Computed values

Q: What does DFT (PBEsol) give for a substitutional As impurity at the S site (As_S) (site 3 of 3) in alpha-gadolinium sesquisulfide (1 of 24 replaced)?
A: The ΔE_sub is 2.79 eV.

Q: What does r2SCAN meta-GGA give for a substitutional Hg impurity at the Ga site (Hg_Ga) (13-fold site) in Ga3Co2V (space group P4/mmm) (1 of 12 replaced)?
A: The ΔE_sub is 1.61 eV.

Q: What does HSE06 hybrid DFT give for Co substituting for Pd in Sc4Pd2AuIn (space group R-3m) (1 in 8)?
A: The ΔE_sub is 0.90 eV.

Q: What does r2SCAN+rVV10 give for a substitutional Si impurity at the As site (Si_As) (site 1 of 4) in AlGa7As8 (space group Cmm2) (1 of 16 replaced) (remark: doubtful)?
A: The ΔE_sub is 1.52 eV.

Task: estimate the PET-MAD-S 1.6 (machine-learned potential) result for a substitutional Te impurity at the Se site (Te_Se) in Y8SiSe3S4 (space group R-3m) (1 of 6 replaced).
Answer: ΔE_sub 1.25 eV

Task: estimate the r2SCAN+D3(BJ)-ATM result for a substitutional Zr impurity at the Ac site (Zr_Ac) in ScAcO3 (space group Imma) (1 of 8 replaced).
Answer: ΔE_sub 3.47 eV

Task: estimate the DFT (PBEsol) result for a substitutional Lu impurity at the Sc site (Lu_Sc) in AlB2-type scandium diboride (1 of 18 replaced).
Answer: ΔE_sub 0.53 eV

Q: What does r2SCAN+SOC give for Zn substituting for Pt (site 1 of 7) in Pt11Al5 (space group P2/m) (1 in 22) (remark: doubtful: it includes the strain energy of another functional's geometry)?
A: The ΔE_sub is -0.57 eV.

Task: estimate the MACE-MPA-0 (machine-learned potential) result for a substitutional Al impurity at the Si site (Al_Si) in ZnAg2SiTe4 (space group I-42m) (1 of 5 replaced).
Answer: ΔE_sub -1.12 eV

Q: What does r2SCAN+SOC give for a substitutional vanadium impurity at the Ti site (14-fold site) in Sn7Ti10 (space group P-31m) (1 of 20 replaced)?
A: The ΔE_sub is 0.70 eV.

Task: estimate the SevenNet-0 (machine-learned potential) result for a substitutional S impurity at the Se site (S_Se) (next to 1 Se) in lanthanum diselenide (space group P21/c) (1 of 16 replaced).
Answer: ΔE_sub -0.01 eV

Q: What does DFT-LDA give for a substitutional Ga impurity at the Al site (Ga_Al) (site 3 of 6) in Al4As3Sb (space group Cm) (1 of 24 replaced) (remark: doubtful: it includes the strain energy of another functional's geometry)?
A: The ΔE_sub is 0.39 eV.

Task: estimate the HSE06 hybrid DFT result for a substitutional Li impurity at the Mg site (Li_Mg) (12-fold site) in RhMg2 (space group P-62m) (1 of 18 replaced).
Answer: ΔE_sub 0.43 eV

Task: estimate the DFT (PBEsol) result for La substituting for Nb (12-fold site) in Nb5Te4 (space group I4/m) (1 in 15).
Answer: ΔE_sub 1.32 eV

Q: What does HSE06 hybrid DFT give for a substitutional Ta impurity at the Nb site (Ta_Nb) (site 1 of 2) in Mo4WNb2 (space group R3m) (1 of 8 replaced)?
A: The ΔE_sub is -0.14 eV.

Q: What does HSE06 hybrid DFT give for Ga substituting for Fe in LiLa2FeO6 (space group R-3) (1 in 4) (remark: not the ground state)?
A: The ΔE_sub is 2.77 eV.